Relaxed structures from a DFT study of the reaction MoO2I2* → MoO2I* + I* on Mo(110) precovered with 10.7 CO per nm²

They can include metastable forms and reference structures, such as a clean host or a free molecule. Learned potentials proposed many of the starting structures, and made any amorphous part.

A slab (C12Mo64O12), relaxed in rev-vdW-DF2 with the first 32 atoms held:
88
Lattice="10.9074 0 0 -3.6358 10.2836 0 0 0 25" pbc="T T F"
Mo 0 0 6
Mo 2.727 0 6
Mo 5.454 0 6
Mo 8.181 0 6
Mo -0.909 2.571 6
Mo 1.818 2.571 6
Mo 4.545 2.571 6
Mo 7.272 2.571 6
Mo -1.818 5.142 6
Mo 0.909 5.142 6
Mo 3.636 5.142 6
Mo 6.363 5.142 6
Mo -2.727 7.713 6
Mo 0 7.713 6
Mo 2.727 7.713 6
Mo 5.454 7.713 6
Mo 0.909 1.285 8.226
Mo 3.636 1.285 8.226
Mo 6.363 1.285 8.226
Mo 9.089 1.285 8.226
Mo 0 3.856 8.226
Mo 2.727 3.856 8.226
Mo 5.454 3.856 8.226
Mo 8.181 3.856 8.226
Mo -0.909 6.427 8.226
Mo 1.818 6.427 8.226
Mo 4.545 6.427 8.226
Mo 7.272 6.427 8.226
Mo -1.818 8.998 8.226
Mo 0.909 8.998 8.226
Mo 3.636 8.998 8.226
Mo 6.363 8.998 8.226
Mo 2.733 0.026 10.406
Mo 7.261 2.562 10.447
Mo 9.982 2.574 10.444
Mo 3.652 5.152 10.417
Mo 6.38 5.157 10.425
Mo 4.539 10.275 10.425
Mo 0.011 0.028 10.459
Mo 1.812 2.572 10.476
Mo 4.554 2.584 10.453
Mo 0.905 5.136 10.458
Mo -1.8 5.159 10.481
Mo -0.005 7.707 10.492
Mo 2.738 7.693 10.455
Mo 5.464 7.724 10.464
Mo 8.173 7.726 10.462
Mo 1.797 10.254 10.475
Mo 0.879 1.258 12.643
Mo 8.14 3.815 12.642
Mo 0.894 8.941 12.625
Mo -1.845 8.998 12.605
Mo 3.594 1.19 12.684
Mo 6.378 1.263 12.689
Mo 9.092 1.284 12.694
Mo -0.017 3.849 12.695
Mo 2.672 3.767 12.693
Mo 5.388 3.792 12.701
Mo -0.91 6.371 12.7
Mo 1.807 6.369 12.685
Mo 4.564 6.367 12.683
Mo 7.264 6.41 12.67
Mo 3.596 8.934 12.694
Mo 6.298 8.958 12.714
C -2.367 7.749 14.03
C 2.101 2.709 14.335
C 2.634 8.466 14.433
C 3.743 0.234 14.467
C 9.954 1.408 14.532
C 2.418 5.653 14.509
C 5.345 5.954 14.513
C 7.034 0.925 14.586
C 4.969 3.068 14.562
C -0.356 4.511 14.597
O 8.425 6.665 14.649
C 5.581 8.88 14.625
C 7.765 3.837 14.656
O 1.9 2.37 15.444
O 2.594 5.428 15.636
O 5.614 5.862 15.639
O 2.347 8.353 15.56
O 0.101 10.16 15.575
O 7.184 0.828 15.732
O 10.221 1.439 15.662
O 4.824 2.862 15.695
O -0.412 4.761 15.726
O 7.668 3.845 15.803
O 5.398 8.838 15.768
